DFT results

| Crystal | Symmetry | Functional | Mean linear thermal expansion coefficient at 300 K (full QHA, PBEsol) [10⁻⁶/K] | PBEsol percentage of the other modes' thermal expansion cancelled at 300 K by phonons that stiffen on expansion [%] |
|---|---|---|---|---|
| Zr5Si3C | P63/mcm | DFT-PBEsol | 7.2 | 0.0 |